Formula	Space group	System	Theory	Result
WMoNiB2(001) slab	Imm2, orthorhombic	top layer Mo, then W	DFT (r2SCAN)	work function Φ 4.64 eV
Ba2PtCu	R3m, rhombohedral	-	r2SCAN+rVV10	exfoliation energy per unit area 34.4 meV/Å^2; energy of exfoliation 148 meV/atom; single-layer electronic density of states at the Fermi energy 0.79 per eV per atom; monolayer work function 2.86 eV; layer thickness d (between outermost atomic centres) 3.97 Å